formula; space group; system; method; remark; substitution energy [eV]
tetragonal Mg2YPt9; P4/mmm, tetragonal; In_Mg, sublattice concentration 1/4; DFT-PBEsol; -; 0.7
trigonal HgSbAs; P3m1, trigonal; Bi_Sb, sublattice concentration 1/9; DFT-HSE06; doubtful: it relaxed to a cell whose proportions differ from the given one's by over 8%; 0.0
rhombohedral Ba5La3S8; R-3m, rhombohedral; Se_S (next to 4 Ba and 2 La), sublattice concentration 1/16; SevenNet-l3i5 (machine-learned potential); -; 0.1
cubic HfNi4Au; F-43m, cubic; Li_Ni, sublattice concentration 1/16; MACE-MPA-0 (machine-learned potential); -; 0.3